NaRuO₃ [P3̄1c]; r²SCAN; bulk modulus B 86 GPa
Ca₂W₃O₈ [Cm]; r²SCAN+U; bulk modulus B 147 GPa
Tl₄SiCS₆ [P1̄]; r²SCAN+rVV10; bulk modulus B 21 GPa
Hf₂ReZn [Fm3̄m]; PBEsol; bulk modulus B 173 GPa
Na₃Ge₃TaSi₂O₁₄ [P1]; r²SCAN; bulk modulus B 85 GPa
MgV10Cu7 [Amm2]; r²SCAN; bulk modulus B 142 GPa
2H delafossite YCuO₂; r²SCAN+U; bulk modulus B 126 GPa
Pb3Zr2TiO12 [Pc]; r²SCAN+rVV10; bulk modulus B 132 GPa
Nd₂Ti₃O₉ [Cm]; r²SCAN; bulk modulus B 185 GPa
CaLu₂ZrS₆ [C2/c]; r²SCAN+rVV10; bulk modulus B 47 GPa
VRe2N2 [P63/mmc]; r²SCAN; bulk modulus B 398 GPa
NpNbC2 [R-3m]; r²SCAN; bulk modulus B 222 GPa
Sc₁₃Ru₇IrPt₆Si [P1]; r²SCAN; bulk modulus B 165 GPa
CaY14HfON15 [P4mm]; r²SCAN+rVV10; bulk modulus B 172 GPa
In2SiF6 [C2/m]; r²SCAN; bulk modulus B 13 GPa
Mn₈Ge₂B₃ [Pmmn]; r²SCAN; bulk modulus B 124 GPa
NiPt2Be3 [P-3m1]; r²SCAN; bulk modulus B 213 GPa
Sr₃MgCdAs₂Se₂ [P6₃mc]; r²SCAN+rVV10; bulk modulus B 50 GPa
LiCuO₂ [P4̄m2]; r²SCAN+U; bulk modulus B 74 GPa
Li2MgHfZrN4 [R3m]; r²SCAN; bulk modulus B 163 GPa
Zr₅Sb₃O [P6₃/mcm]; r²SCAN; bulk modulus B 132 GPa
Hf2N2Te [P-3m1]; PBEsol; bulk modulus B 151 GPa
CsRuIr₂As₃ [C2/m]; r²SCAN; bulk modulus B 40 GPa
Zr35Po [P-6m2]; r²SCAN; bulk modulus B 94 GPa
V4CoNi3Cu4 [P-1]; r²SCAN; bulk modulus B 178 GPa
BeNiAl4O8 [R-3m]; r²SCAN+U; bulk modulus B 213 GPa
BaNb₂O₆ [P3̄1m]; r²SCAN; bulk modulus B 93 GPa
K3Cu2Au11 [Immm]; r²SCAN; bulk modulus B 79 GPa
TiGeO₄ [Cmmm]; r²SCAN+rVV10; bulk modulus B 247 GPa
AlVO₄ [Cmcm]; r²SCAN+U; bulk modulus B 122 GPa
Sc3Zr2Sn3 [P63/mcm]; r²SCAN; bulk modulus B 91 GPa
ScReN₃ [Cmcm]; r²SCAN; bulk modulus B 272 GPa